Calculated properties

| crystal | system | functional | remark | (0/-1) charge transition level above the VBM of GaAs [eV] |
|---|---|---|---|---|
| an As dangling bond (backed by three Ga) with added H near the interface of HfO2 on GaAs(110) | 1.1 Å into the GaAs from interface 2, the lower (110) face of GaAs against HfO2 | r²SCAN | one site in one model; one charge is only metastable; a lower structure may be missing; the passivant doesn't stay bonded at the defect; the defect moves or rebonds away from this site; its depth differs with its charge; the same calculation in HSE06 missed its lab check | 1.23 |